At the r2SCAN level, a Ga atom (bonded to 4 O; 3.09 Å from the defect) at interstitial H (charge +1; as a hydroxyl; nearest metals Ga at 2.4 Å, Zn at 2.7 Å, Zn at 2.9 Å, Zn at 2.9 Å and Ga at 3.1 Å) in amorphous InGaZnO4 of low density (5.24 g/cm³) (remark: not checked against measurements; a learned potential made the glass; without the cell's charged background, about 0.2 eV higher per unit of positive charge; with the core hole its sign may differ) shows a ΔE$_{B}$(Ga 1s, initial state) with respect to the pristine-film Ga average of 0.20 eV and a defect-induced initial-state shift in the Ga 1s binding energy of the same atom of 0.09 eV.